Computed values

At the PBEsol (partly with r2SCAN force constants) + T-matrix level, an O_C center in 3C-silicon carbide (q = +1, 1 unpaired spin) (remark: not checked against measurements; the defect's scattering is probably a little low; a weak resonance can come from the cell's size; leaves out scattering by the defect's spin or reorientation) shows a resonant phonon-scattering frequency of 5.5 THz.